{"formula": "Cl/Si₀.₅Ge₀.₅(100)-(2×1) at a coverage of 1 Cl per dimer atom", "case": "one impact of a neutral 25 eV Ne atom, incident along the normal, aimed at a point 0.1 Å from the highest Si atom, on a line that passes 0.64 Å from Cl 1.9 Å above the top and 0.10 Å from Si at the top, slab at 0 K", "xc": "r2SCAN molecular dynamics", "remark": "one trajectory, not a mean", "greatest recoil energy of any of the slab's Cl atoms [eV]": 12.86}